Calculated properties

formula	symmetry	functional	result
KCrP2Se3S4	C2	r²SCAN+rVV10	volume per atom 25.1 Å³ per atom
NpBrCl4	P-1	r²SCAN+rVV10	effective electron mass at 24° to the [1−1−1] direction 7.8 m_0; effective electron mass at 3° to the [101] direction 9.9 m_0
Sr3Ga4O9	P-1	DFT (r2SCAN)	bulk modulus B0 82 GPa
Zr2IrSi	P21/m	DFT (r2SCAN)	Fermi-level density of states g(EF) in the presence of SOC 0.79 per eV per atom; spin-orbit-corrected cohesive energy E_coh 6.50 eV per atom